DFT results

When the thallium silver protactinium sulfide Tl₂AgPaS₄ [P2/m] is calculated with HSE06 hybrid DFT, the theoretical band-gap energy is 1.41 eV. When In₂MoO₈Sb [Cmmm] is calculated with GW (G0W0@r2SCAN), the theoretical band-gap energy is 2.48 eV. When ZnSnTeO6 [P321] is calculated with HSE06 hybrid DFT, the theoretical band-gap energy is 3.42 eV. When Br₄Cl₂TcTl₂ [C2/m] is calculated with HSE06 hybrid DFT, the theoretical band-gap energy is 2.45 eV. We ran GW (G0W0@r2SCAN) on Ge₂SiSn [I4̄2d] and found that its theoretical band-gap energy is 1.02 eV. When Na₄Ni₅O₂₂P₆ [P2₁/c] is calculated with HSE06 hybrid DFT, the theoretical band-gap energy is 5.19 eV. We ran r2SCAN+U on the rubidium magnesium vanadium fluoride Rb₄Mg₃VF₁₂ [Im3̄m] and found that its theoretical band-gap energy is 3.64 eV. In the lab, Ti3Ta (phase not stated) shows a band gap of 0 eV (a metal, no gap). We ran r2SCAN meta-GGA on Ti3Ta [Imm2] and found that its theoretical band-gap energy is 0.00 eV. When O₆PuS [P2₁/c] is calculated with HSE06 hybrid DFT, the theoretical band-gap energy is 3.18 eV. When elpasolite-type F₆FeH₈N₂Na is calculated with GW (G0W0@r2SCAN), the theoretical band-gap energy is 6.64 eV. We ran r2SCAN meta-GGA on the yttrium nickel gallium germanide YNiGa₃Ge [I4mm] and found that its theoretical band-gap energy is 0.00 eV. When CErHoN₂O₂ [P3m1] is calculated with HSE06 hybrid DFT (remark: 4f levels left out), the theoretical band-gap energy is 5.22 eV. When intermetallic HfNb₈ [C2/m] is calculated with r2SCAN meta-GGA, the theoretical band-gap energy is 0.00 eV. When the europium cobalt silicide EuCo₉Si₂ [I4₁/amd] is calculated with r2SCAN meta-GGA, the theoretical band-gap energy is 0.00 eV. We ran HSE06 hybrid DFT on the gold ruthenium fluoride AuRuF₆ [R3̄] and found that its theoretical band-gap energy is 0.95 eV. When Ce4CNCl2 [P2/m] is calculated with HSE06 hybrid DFT, the theoretical band-gap energy is 0.00 eV.